Computed values

amorphous HfO2 with 6.7 OH per nm², tricarbonyl(trimethylenemethane)ruthenium adsorbed on a full inhibitor layer of ethanol (bound by EtOH + OH* → C2H5O* + H2O; 5.9 per nm²), less one molecule per cell,, 1.19 nm² cell
functional: transition-state theory on r2SCAN+rVV10
remark: not checked against measurements; one patch of a glass that a learned potential made; with estimated vibrations
Arrhenius activation energy of molecular desorption (250 °C): 0.56 eV
log10 of the prefactor of molecular desorption in s⁻¹ (250 °C): 17.6
log10 of the rate constant of molecular desorption in s⁻¹ (150 °C): 10.9
log10 of the rate constant of molecular desorption in s⁻¹ (250 °C): 12.2
log10 of the rate constant of molecular desorption in s⁻¹ (350 °C): 13.0